First-principles data

compound	method	remark	result
*C2H6 → *C2H5 + *H over Mo(321)	harmonic transition-state theory on r2SCAN+rVV10//rev-vdW-DF2	the same calculation in rev-vdW-DF2 missed its lab check on barriers	log10 of the forward rate coefficient in s⁻¹ at 200 °C 8.7; log10 of the forward rate coefficient in s⁻¹ at 300 °C 9.3; log10 of the forward rate coefficient in s⁻¹ at 400 °C 9.6; log10 of the reverse rate coefficient in s⁻¹ per surface site at 300 °C, for unit coverages of the reacting species -0.1; log10 of the reaction probability per incident gas molecule at 300 °C -1.2
reaction RuO(Cp)* → Ru(Cp)* + O* on Ru(10-15)	harmonic transition-state theory on r2SCAN+rVV10//rev-vdW-DF2	the same calculation in rev-vdW-DF2 missed its lab check on barriers	log10 of the forward rate coefficient in s⁻¹ at 200 °C 11.4; log10 of the forward rate coefficient in s⁻¹ at 300 °C 11.6; log10 of the forward rate coefficient in s⁻¹ at 400 °C 11.8; log10 of the reverse rate coefficient in s⁻¹ per surface site at 300 °C, for unit coverages of the reacting species 4.6
the reaction CH3NH* → CH3N* + H* on Al/Ir-terminated IrAl(110)	harmonic transition-state theory on rev-vdW-DF2	this method missed its lab check on barriers	log10 of the forward rate coefficient in s⁻¹ at 200 °C 6.3; log10 of the forward rate coefficient in s⁻¹ at 300 °C 7.6; log10 of the forward rate coefficient in s⁻¹ at 400 °C 8.5; log10 of the reverse rate coefficient in s⁻¹ per surface site at 300 °C, for unit coverages of the reacting species 3.0
reaction (MeCp)* → cyclo[C(CH2)CHCHCHCH]* + H* on Al/Sc-terminated Al3Sc(111)	harmonic transition-state theory on optB88-vdW//rev-vdW-DF2	the same calculation in rev-vdW-DF2 missed its lab check on barriers	log10 of the forward rate coefficient in s⁻¹ at 200 °C 0.2; log10 of the forward rate coefficient in s⁻¹ at 300 °C 2.4; log10 of the forward rate coefficient in s⁻¹ at 400 °C 3.9; log10 of the reverse rate coefficient in s⁻¹ per surface site at 300 °C, for unit coverages of the reacting species 2.6
the reaction SiBr2CH3* → CH3* + SiBr2* on Si/Ti-terminated C54-TiSi2(131) (axes a < b < c)	harmonic transition-state theory on r2SCAN+rVV10//rev-vdW-DF2	the same calculation in rev-vdW-DF2 missed its lab check on barriers; only an estimate, as no saddle converged; a reactant or product has no intact minimum	log10 of the forward rate coefficient in s⁻¹ at 200 °C -2.7; log10 of the forward rate coefficient in s⁻¹ at 300 °C 0.1; log10 of the forward rate coefficient in s⁻¹ at 400 °C 2.0
cyclo[CH2CH2CH2CH2CH2](ads) → cyclo[CH2CH2CH2CH2CH](ads) + H(ads) on the Al-terminated (001) surface of θ-CuAl2	harmonic transition-state theory on r2SCAN+rVV10//rev-vdW-DF2	the same calculation in rev-vdW-DF2 missed its lab check on barriers	log10 of the forward rate coefficient in s⁻¹ at 200 °C 0.1; log10 of the forward rate coefficient in s⁻¹ at 300 °C 2.1; log10 of the forward rate coefficient in s⁻¹ at 400 °C 3.5; log10 of the reverse rate coefficient in s⁻¹ per surface site at 300 °C, for unit coverages of the reacting species 5.1; log10 of the reaction probability per incident gas molecule at 300 °C -10.3
C2H5* fragmentation step giving CH3* + CH2* on an Pt(111) slab	harmonic transition-state theory on rev-vdW-DF2	this method missed its lab check on barriers	log10 of the forward rate coefficient in s⁻¹ at 200 °C -3.6; log10 of the forward rate coefficient in s⁻¹ at 300 °C -0.7; log10 of the forward rate coefficient in s⁻¹ at 400 °C 1.4; log10 of the reverse rate coefficient in s⁻¹ per surface site at 300 °C, for unit coverages of the reacting species 0.5
the reaction cyclo[CH(SiH2)CHCHCHCH]* → cyclo[CH(SiH)CHCHCHCH]* + H* on Si-terminated NbSi2(10-12)	harmonic transition-state theory on RPBE//rev-vdW-DF2	-	log10 of the forward rate coefficient in s⁻¹ at 200 °C 5.7; log10 of the forward rate coefficient in s⁻¹ at 300 °C 7.0; log10 of the forward rate coefficient in s⁻¹ at 400 °C 8.0; log10 of the reverse rate coefficient in s⁻¹ per surface site at 300 °C, for unit coverages of the reacting species 5.6
reaction N2* → 2 N* on Ni-terminated δ-Ni2Si(100) (axes b < a < c)	harmonic transition-state theory on RPBE//rev-vdW-DF2	a much lower path may exist	log10 of the forward rate coefficient in s⁻¹ at 200 °C -20.8; log10 of the forward rate coefficient in s⁻¹ at 300 °C -15.2; log10 of the forward rate coefficient in s⁻¹ at 400 °C -11.3; log10 of the reverse rate coefficient in s⁻¹ per surface site at 300 °C, for unit coverages of the reacting species 0.8; log10 of the reaction probability per incident gas molecule at 300 °C -25.8
SiF3* → SiF2* + F* on Ni/Si-terminated NiSi(111)	harmonic transition-state theory on rev-vdW-DF2	this method missed its lab check on barriers	log10 of the forward rate coefficient in s⁻¹ at 200 °C 5.9; log10 of the forward rate coefficient in s⁻¹ at 300 °C 7.0; log10 of the forward rate coefficient in s⁻¹ at 400 °C 7.8; log10 of the reverse rate coefficient in s⁻¹ per surface site at 300 °C, for unit coverages of the reacting species 4.7
scission of AlH3F* into AlH3* and F* on γ-TiAl(110) terminated by Al	harmonic transition-state theory on optB88-vdW//rev-vdW-DF2	the same calculation in rev-vdW-DF2 missed its lab check on barriers; a bond is so stretched that an adsorbate may be little more than its pieces; the barrier may be far too high, as the path may not begin at the reactant's lowest pose	log10 of the forward rate coefficient in s⁻¹ at 200 °C 2.3; log10 of the forward rate coefficient in s⁻¹ at 300 °C 4.1; log10 of the forward rate coefficient in s⁻¹ at 400 °C 5.4
adsorbed Ta(CH3)2 + adsorbed H → adsorbed Ta(CH3) + adsorbed CH4 on Al-terminated Al3Ta(110)	harmonic transition-state theory on optB88-vdW//rev-vdW-DF2	the same calculation in rev-vdW-DF2 missed its lab check on barriers; a lower minimum lies just before the saddle	base-10 logarithm of the per-site forward rate constant in s⁻¹ at 200 °C and unit coverages 3.4; base-10 logarithm of the per-site forward rate constant in s⁻¹ at 300 °C and unit coverages 5.0; base-10 logarithm of the per-site forward rate constant in s⁻¹ at 400 °C and unit coverages 6.1